Calculated properties

| compound | space group | theory | remark | result |
|---|---|---|---|---|
| L12 Pd3Sn | Pm-3m | r²SCAN with spin–orbit coupling | The undoped crystal's own electrons and holes change the coefficient by 10 μV/K or more up to 10²¹ per cm³ at 300 K, up to 10²¹ at 600 K and up to 10²¹ at 900 K, and the second set's often at heavier doping and lower temperature too. Those values hang on the overlap, and on giving electrons and holes the same relaxation time | intrinsic thermopower at 300 K with a scattering rate proportional to the density of states -32 μV K⁻¹; intrinsic thermopower at 600 K with a scattering rate proportional to the density of states -45 μV K⁻¹; intrinsic thermopower at 900 K with a scattering rate proportional to the density of states -48 μV K⁻¹ |
| LiLaGe2 | Pnma | r²SCAN with spin–orbit coupling | The undoped crystal's own electrons and holes change the coefficient by 10 μV/K or more up to 10²¹ per cm³ at 300 K, up to 10²¹ at 600 K and up to 10²¹ at 900 K, and the second set's often at heavier doping and lower temperature too. Those values, of which some even have their sign reversed, hang on the overlap, and on giving electrons and holes the same relaxation time. r2SCAN can close a real gap. HSE06 gives these bands no gap | intrinsic thermopower at 300 K with a scattering rate proportional to the density of states 1 μV K⁻¹; intrinsic thermopower at 600 K with a scattering rate proportional to the density of states -9 μV K⁻¹; intrinsic thermopower at 900 K with a scattering rate proportional to the density of states -11 μV K⁻¹ |
| InCuS2 | Pna21 | HSE06 with spin–orbit coupling | - | intrinsic thermopower at 900 K with a scattering rate proportional to the density of states -664 μV K⁻¹ |
| Al2GeTe4 | I-4 | HSE06 with spin–orbit coupling | - | intrinsic thermopower at 600 K with a scattering rate proportional to the density of states -279 μV K⁻¹; intrinsic thermopower at 900 K with a scattering rate proportional to the density of states -147 μV K⁻¹ |
| Sr6N2Te3 | I4/mmm | r²SCAN with spin–orbit coupling | The undoped crystal's own electrons and holes change the coefficient by 10 μV/K or more up to 10¹⁸ per cm³ at 900 K, and the second set's often at heavier doping and lower temperature too. Those values hang on the gap, and on giving electrons and holes the same relaxation time. r2SCAN usually makes a gap too narrow. HSE06 gives these bands a gap of 1.59 eV | intrinsic thermopower at 600 K with a scattering rate proportional to the density of states -801 μV K⁻¹; intrinsic thermopower at 900 K with a scattering rate proportional to the density of states -591 μV K⁻¹ |
| In2Se2S | C2/m | r²SCAN with spin–orbit coupling | - | intrinsic thermopower at 900 K with a scattering rate proportional to the density of states -829 μV K⁻¹ |
| L10 ZnNi | - | r²SCAN with spin–orbit coupling | The undoped crystal's own electrons and holes change the coefficient by 10 μV/K or more up to 10²¹ per cm³ at 300 K, up to 10²¹ at 600 K and up to 10²¹ at 900 K, and the second set's often at heavier doping and lower temperature too. Those values, of which some even have their sign reversed, hang on the overlap, and on giving electrons and holes the same relaxation time | intrinsic thermopower at 300 K with a scattering rate proportional to the density of states -4 μV K⁻¹; intrinsic thermopower at 600 K with a scattering rate proportional to the density of states -9 μV K⁻¹; intrinsic thermopower at 900 K with a scattering rate proportional to the density of states -13 μV K⁻¹ |
| Si7C | P-43m | HSE06 with spin–orbit coupling | - | intrinsic thermopower at 300 K with a scattering rate proportional to the density of states -330 μV K⁻¹; intrinsic thermopower at 600 K with a scattering rate proportional to the density of states -202 μV K⁻¹; intrinsic thermopower at 900 K with a scattering rate proportional to the density of states -148 μV K⁻¹ |
| RhSbS4 | C2/m | HSE06 with spin–orbit coupling | - | intrinsic thermopower at 900 K with a scattering rate proportional to the density of states 390 μV K⁻¹ |
| Cu2Mg2Ba3P4 | P-3m1 | r²SCAN with spin–orbit coupling | The undoped crystal's own electrons and holes change the coefficient by 10 μV/K or more up to 10¹⁸ per cm³ at 300 K, up to 10¹⁹ at 600 K and up to 10²⁰ at 900 K, and the second set's often at heavier doping and lower temperature too. Those values hang on the gap, and on giving electrons and holes the same relaxation time. r2SCAN usually makes a gap too narrow. HSE06 gives these bands a gap of 0.72 eV | intrinsic thermopower at 300 K with a scattering rate proportional to the density of states 377 μV K⁻¹; intrinsic thermopower at 600 K with a scattering rate proportional to the density of states 222 μV K⁻¹; intrinsic thermopower at 900 K with a scattering rate proportional to the density of states 162 μV K⁻¹ |
| IrAs3 | Im-3 | r²SCAN with spin–orbit coupling | The undoped crystal's own electrons and holes change the coefficient by 10 μV/K or more up to 10¹⁸ per cm³ at 600 K and up to 10¹⁸ at 900 K, and the second set's often at heavier doping and lower temperature too. Those values hang on the gap, and on giving electrons and holes the same relaxation time. r2SCAN usually makes a gap too narrow. HSE06 gives these bands a gap of 0.78 eV | intrinsic thermopower at 300 K with a scattering rate proportional to the density of states 629 μV K⁻¹; intrinsic thermopower at 600 K with a scattering rate proportional to the density of states 269 μV K⁻¹; intrinsic thermopower at 900 K with a scattering rate proportional to the density of states 161 μV K⁻¹ |
| Zn7CaO8 | P3m1 | r²SCAN with spin–orbit coupling | - | intrinsic thermopower at 900 K with a scattering rate proportional to the density of states -824 μV K⁻¹ |
| BaCaSi | P4/nmm | r²SCAN with spin–orbit coupling | The undoped crystal's own electrons and holes change the coefficient by 10 μV/K or more up to 10¹⁸ per cm³ at 300 K, up to 10²⁰ at 600 K and up to 10²⁰ at 900 K, and the second set's often at heavier doping and lower temperature too. Those values, of which some even have their sign reversed, hang on the gap, and on giving electrons and holes the same relaxation time. r2SCAN usually makes a gap too narrow. HSE06 gives these bands a gap of 0.44 eV | intrinsic thermopower at 300 K with a scattering rate proportional to the density of states -347 μV K⁻¹; intrinsic thermopower at 600 K with a scattering rate proportional to the density of states -187 μV K⁻¹; intrinsic thermopower at 900 K with a scattering rate proportional to the density of states -132 μV K⁻¹ |
| β′-As2Te3 | P21/m | HSE06 | - | intrinsic thermopower at 300 K with a scattering rate proportional to the density of states -939 μV K⁻¹; intrinsic thermopower at 600 K with a scattering rate proportional to the density of states -443 μV K⁻¹; intrinsic thermopower at 900 K with a scattering rate proportional to the density of states -263 μV K⁻¹ |
| In5Bi3S12 | C2/m | r²SCAN with spin–orbit coupling | - | intrinsic thermopower at 900 K with a scattering rate proportional to the density of states -732 μV K⁻¹ |
| Sc2Se3 | R-3 | r²SCAN with spin–orbit coupling | The undoped crystal's own electrons and holes change the coefficient by 10 μV/K or more up to 10¹⁸ per cm³ at 900 K, and the second set's often at heavier doping and lower temperature too. Those values hang on the gap, and on giving electrons and holes the same relaxation time. r2SCAN usually makes a gap too narrow. HSE06 gives these bands a gap of 1.68 eV | intrinsic thermopower at 600 K with a scattering rate proportional to the density of states 923 μV K⁻¹; intrinsic thermopower at 900 K with a scattering rate proportional to the density of states 610 μV K⁻¹ |
| BiAuK2 | Cmcm | HSE06 with spin–orbit coupling | - | intrinsic thermopower at 900 K with a scattering rate proportional to the density of states -678 μV K⁻¹ |
| half-Heusler CoTiSb | - | HSE06 with spin–orbit coupling | - | intrinsic thermopower at 900 K with a scattering rate proportional to the density of states -20 μV K⁻¹ |
| stannite CdCu2SiTe4 | I-42m | r²SCAN with spin–orbit coupling | The undoped crystal's own electrons and holes change the coefficient by 10 μV/K or more up to 10¹⁸ per cm³ at 600 K and up to 10¹⁹ at 900 K, and the second set's often at heavier doping and lower temperature too. Those values hang on the gap, and on giving electrons and holes the same relaxation time. r2SCAN usually makes a gap too narrow. HSE06 gives these bands a gap of 1.10 eV | intrinsic thermopower at 300 K with a scattering rate proportional to the density of states -593 μV K⁻¹; intrinsic thermopower at 600 K with a scattering rate proportional to the density of states -350 μV K⁻¹; intrinsic thermopower at 900 K with a scattering rate proportional to the density of states -251 μV K⁻¹ |
| TiZr2Mg3N6 | C2/m | r²SCAN with spin–orbit coupling | The undoped crystal's own electrons and holes change the coefficient by 10 μV/K or more up to 10¹⁸ per cm³ at 900 K, and the second set's often at heavier doping and lower temperature too. Those values hang on the gap, and on giving electrons and holes the same relaxation time. r2SCAN usually makes a gap too narrow. HSE06 gives these bands a gap of 1.72 eV | intrinsic thermopower at 600 K with a scattering rate proportional to the density of states -564 μV K⁻¹; intrinsic thermopower at 900 K with a scattering rate proportional to the density of states -429 μV K⁻¹ |
| DyCuPb | P63mc | r²SCAN with spin–orbit coupling | The undoped crystal's own electrons and holes change the coefficient by 10 μV/K or more up to 10²⁰ per cm³ at 300 K, up to 10²⁰ at 600 K and up to 10²¹ at 900 K, and the second set's often at heavier doping and lower temperature too. Those values, of which some even have their sign reversed, hang on the overlap, and on giving electrons and holes the same relaxation time. r2SCAN can close a real gap. In the DFT code and without spin-orbit coupling, HSE06 gives these bands no gap | intrinsic thermopower at 300 K with a scattering rate proportional to the density of states 6 μV K⁻¹; intrinsic thermopower at 600 K with a scattering rate proportional to the density of states 19 μV K⁻¹; intrinsic thermopower at 900 K with a scattering rate proportional to the density of states 23 μV K⁻¹ |
| BOS | P1 | r²SCAN with spin–orbit coupling | The undoped crystal's own electrons and holes change the coefficient by 10 μV/K or more up to 10¹⁸ per cm³ at 900 K, and the second set's often at heavier doping and lower temperature too. Those values hang on the gap, and on giving electrons and holes the same relaxation time. r2SCAN usually makes a gap too narrow. HSE06 gives these bands a gap of 2.17 eV | intrinsic thermopower at 900 K with a scattering rate proportional to the density of states 83 μV K⁻¹ |
| Sn3GeTe4 | R3m | r²SCAN with spin–orbit coupling | The undoped crystal's own electrons and holes change the coefficient by 10 μV/K or more up to 10¹⁸ per cm³ at 300 K, up to 10¹⁹ at 600 K and up to 10¹⁹ at 900 K, and the second set's often at heavier doping and lower temperature too. Those values hang on the gap, and on giving electrons and holes the same relaxation time. r2SCAN usually makes a gap too narrow. HSE06 gives these bands a gap of 0.17 eV | intrinsic thermopower at 300 K with a scattering rate proportional to the density of states 88 μV K⁻¹; intrinsic thermopower at 600 K with a scattering rate proportional to the density of states 100 μV K⁻¹; intrinsic thermopower at 900 K with a scattering rate proportional to the density of states 81 μV K⁻¹ |
| Ba6AsP3 | R3 | HSE06 with spin–orbit coupling | - | intrinsic thermopower at 900 K with a scattering rate proportional to the density of states -748 μV K⁻¹ |
| SnBi2Se4 | R-3m | HSE06 with spin–orbit coupling | - | intrinsic thermopower at 300 K with a scattering rate proportional to the density of states -328 μV K⁻¹; intrinsic thermopower at 600 K with a scattering rate proportional to the density of states -166 μV K⁻¹; intrinsic thermopower at 900 K with a scattering rate proportional to the density of states -107 μV K⁻¹ |
| V3Zn2N | P4132 | r²SCAN with spin–orbit coupling | The undoped crystal's own electrons and holes change the coefficient by 10 μV/K or more up to 10²¹ per cm³ at 300 K, up to 10²¹ at 600 K and up to 10²¹ at 900 K, and the second set's often at heavier doping and lower temperature too. Those values, of which some even have their sign reversed, hang on the overlap, and on giving electrons and holes the same relaxation time. r2SCAN can close a real gap. HSE06 gives these bands no gap | intrinsic thermopower at 300 K with a scattering rate proportional to the density of states 19 μV K⁻¹; intrinsic thermopower at 600 K with a scattering rate proportional to the density of states 19 μV K⁻¹; intrinsic thermopower at 900 K with a scattering rate proportional to the density of states 19 μV K⁻¹ |
| BiAg2LaO2Se2 | P4mm | r²SCAN with spin–orbit coupling | The undoped crystal's own electrons and holes change the coefficient by 10 μV/K or more up to 10¹⁸ per cm³ at 600 K and up to 10²⁰ at 900 K, and the second set's often at heavier doping and lower temperature too. Those values, of which some even have their sign reversed, hang on the gap, and on giving electrons and holes the same relaxation time. r2SCAN usually makes a gap too narrow. HSE06 gives these bands a gap of 0.92 eV | intrinsic thermopower at 300 K with a scattering rate proportional to the density of states -912 μV K⁻¹; intrinsic thermopower at 600 K with a scattering rate proportional to the density of states -441 μV K⁻¹; intrinsic thermopower at 900 K with a scattering rate proportional to the density of states -285 μV K⁻¹ |
| Ti2Pb3O7 | I4/mmm | r²SCAN with spin–orbit coupling | - | intrinsic thermopower at 900 K with a scattering rate proportional to the density of states 166 μV K⁻¹ |
| Al2GaCu3Se6 | C2 | r²SCAN with spin–orbit coupling | The undoped crystal's own electrons and holes change the coefficient by 10 μV/K or more up to 10¹⁸ per cm³ at 900 K, and the second set's often at heavier doping and lower temperature too. Those values hang on the gap, and on giving electrons and holes the same relaxation time. r2SCAN usually makes a gap too narrow. HSE06 gives these bands a gap of 1.87 eV | intrinsic thermopower at 600 K with a scattering rate proportional to the density of states -919 μV K⁻¹; intrinsic thermopower at 900 K with a scattering rate proportional to the density of states -597 μV K⁻¹ |
| SnAu3P7 | P21/m | r²SCAN with spin–orbit coupling | The undoped crystal's own electrons and holes change the coefficient by 10 μV/K or more up to 10¹⁹ per cm³ at 300 K, up to 10²⁰ at 600 K and up to 10²⁰ at 900 K, and the second set's often at heavier doping and lower temperature too. Those values, of which some even have their sign reversed, hang on the gap, and on giving electrons and holes the same relaxation time. r2SCAN usually makes a gap too narrow. HSE06 gives these bands a gap of 0.47 eV | intrinsic thermopower at 300 K with a scattering rate proportional to the density of states -153 μV K⁻¹; intrinsic thermopower at 600 K with a scattering rate proportional to the density of states -119 μV K⁻¹; intrinsic thermopower at 900 K with a scattering rate proportional to the density of states -85 μV K⁻¹ |
| ZnCd3Te4 | I-42m | HSE06 with spin–orbit coupling | - | intrinsic thermopower at 900 K with a scattering rate proportional to the density of states -797 μV K⁻¹ |
| CoAs2 | P21/c | r²SCAN with spin–orbit coupling | The undoped crystal's own electrons and holes change the coefficient by 10 μV/K or more up to 10¹⁸ per cm³ at 300 K, up to 10²⁰ at 600 K and up to 10²⁰ at 900 K, and the second set's often at heavier doping and lower temperature too. Those values, of which some even have their sign reversed, hang on the gap, and on giving electrons and holes the same relaxation time. r2SCAN usually makes a gap too narrow. HSE06 gives these bands a gap of 0.28 eV | intrinsic thermopower at 300 K with a scattering rate proportional to the density of states 298 μV K⁻¹; intrinsic thermopower at 600 K with a scattering rate proportional to the density of states 183 μV K⁻¹; intrinsic thermopower at 900 K with a scattering rate proportional to the density of states 110 μV K⁻¹ |